DFT-r2SCAN gives a Si atom occupying a P lattice site (Si_P) in orthorhombic Na2PSe3 (space group #64) (1 in 4) a substitutional energy of 0.28 eV.
DFT-PBEsol gives orthorhombic CuGeNO(010) surface (space group #26) (20.2 Å film) a surface energy σ of 1.40 J m⁻².
TM gives a neutral O monovacancy (V_O) (site 1 of 3) in monoclinic SnMn4O8 (space group #12) (26-atom cell) (remark: not the ground state) a net spin magnetic moment per cell of 32 μ_B and a largest local spin magnetic moment μ_spin of 3.733 μ_B.
r2SCAN+D3(BJ) gives a 2D sheet of monoclinic BiSb2GaTe6 (space group #8) (3 layers) an electron affinity (EA) of 4.39 eV.
DFT-r2SCAN predicts that a neutral Pd-on-Ag antisite (Pd_Ag) in trigonal Ga2AgPd2Sc (space group #164) (36-atom cell) has an average nearest-neighbor outward relaxation at the defect site of -0.024 angstrom and a maximum host-atom displacement of 0.119 angstrom.
MACE-MPA-0 (machine-learned potential) gives a neutral Y-on-Sn antisite (Y_Sn) (9-fold site) in tetragonal Sn3Y4La2O2 (space group #139) (33-atom cell, from the pure elements) a ΔEf of 3.88 eV.
rMGGAC predicts that L10 NiCo(110) surface (5.1 Å film) (remark: doubtful: the run may have ended in a false, metastable or unconverged electronic or spin state) has a DOS near EF (about ±0.2 eV) of 0.950 states/eV per atom, a spin polarization near the Fermi level of -75.67 % and a largest local spin magnetic moment μ_spin of 2.150 μ_B.
DFT-PBEsol predicts that an Au atom occupying a Si lattice site (Au_Si) (site 2 of 3) in cubic Fe11Si5 (space group #221) (1 in 10) has a DOS near EF (about ±0.4 eV) of 0.920 states/eV per atom, a spin polarization near the Fermi level of 18.47 %, a net spin magnetic moment per cell of 27.82 μ_B and a largest local spin magnetic moment μ_spin of 2.570 μ_B.